First-principles data

| Formula | Symmetry | Method | Result |
|---|---|---|---|
| Cd2Ir2O7 | Fd-3m | DFT (r2SCAN) | density 9.24 g/cm^3; decomposition energy (negative if stable) -68 meV atom⁻¹; cohesive energy 4.34 eV per atom; total density of states (TDOS) at EF 0.45 per eV per atom |
| AuCu3-type Al3Pu | - | DFT (r2SCAN) | mean formation energy of a set of vacancies 1.57 eV |
| HfGa2 | I41/amd | DFT (r2SCAN) | enthalpy of formation -0.5 eV per atom |
| BaBPO5 | P3221 | hybrid DFT (HSE06) | enthalpy of formation -2.8 eV per atom |
| GeTi2Zr | Cmcm | DFT (r2SCAN) | G 72 GPa; elastic modulus 182 GPa |
| Pt3Sb | I4/mmm | DFT (r2SCAN) | cell volume per atom 17 Å³ per atom |
| Ag3AuIn | Pnma | DFT (r2SCAN) | density 11.54 g/cm^3; decomposition energy (negative if stable) 44 meV atom⁻¹; cohesive energy 2.96 eV per atom; total density of states (TDOS) at EF 0.32 per eV per atom |
| Cu4GdHg | F-43m | DFT (r2SCAN) | net spin moment 0.0 Bohr magnetons per atom |